Calculated properties

Task: estimate the HSE result for hexagonal Al1 B1 Ir3 Y1 [P63/mmc] (remark: doubtful: the cell and its end members may not have kept one structure).
Answer: mixing enthalpy with respect to P6/mmm YIr3B2 and P6/mmm YIr3Al2 198.1 meV per atom